Be₃₁CrO₃₂ (Cm, monoclinic) by DFT (r2SCAN) → volume 7.3 Å³/atom